Simulation summary

RPBE//rev-vdW-DF2 run on HBr/C54-TiSi2(111) (Si-terminated) (remark: the same calculation in rev-vdW-DF2 missed its lab check) finished: adsorption energy (negative if bound) = 0.04 eV
HSE06-D3//r2SCAN+rVV10 run on GaCl3 on Si(100)-(2×1) with each dimer atom capped by a single H, not dissociated, surface concentration 0.85E14 cm-2 (remark: not checked against measurements; counts from the monomer, though the vapour can be largely dimers; at best metastable, as a reacted form is lower in r2SCAN+rVV10) finished: adsorption energy (negative if bound) = -0.82 eV
RPBE//rev-vdW-DF2 run on Mo(N(CH3)2)4 adsorbed on Mo(110) precovered with 11.4 Si per nm², 1.75 nm² cell (remark: the same calculation in rev-vdW-DF2 missed its lab check on clean surfaces; includes a transfer of charge that depends on the cell, and is probably overstated) finished: adsorption energy (negative if bound) = -0.27 eV
HSE06-D3//r2SCAN+rVV10 run on Hf(NEtMe)4 adsorbed on amorphous SiO2 with 4.1 Si-CH3 per nm², not dissociated, surface concentration 0.69E14 cm-2 (remark: not checked against measurements; one small patch, and a learned potential made the glass) finished: adsorption energy (negative if bound) = -1.07 eV
rev-vdW-DF2 run on N,N'-diisopropyl-N'',N''-dimethylguanidine adsorbed on bare Cu(111), not dissociated, surface concentration 0.67E14 cm-2 (remark: the same calculation in r2SCAN+rVV10 missed its lab check) finished: adsorption energy (negative if bound) = -1.13 eV
optB88-vdW//rev-vdW-DF2 run on ScCl3 on Al/Sc-terminated Al3Sc(111) (remark: the same calculation in rev-vdW-DF2 missed its lab check) finished: adsorption energy (negative if bound) = -3.06 eV, formation energy (against Sc(s), HCl(g) and H2(g)) = -7.59 eV
HSE06-D3//r2SCAN+rVV10 run on SiHCl3 adsorbed on OH-terminated amorphous Al2O3 (7.2 OH nm⁻²), not dissociated, surface concentration 0.90E14 cm-2 (remark: not checked against measurements; one small patch, and a learned potential made the glass; the surface is metastable, as it has a lower form; at best metastable, as a reacted form is lower in r2SCAN+rVV10; a bond of the surface opens) finished: adsorption energy (negative if bound) = -1.19 eV
r2SCAN+rVV10 run on SiH3(NEt2) adsorbed on bare NiAl(110), not dissociated, surface concentration 1.08E14 cm-2 (remark: this method missed its lab check) finished: adsorption energy (negative if bound) = -2.01 eV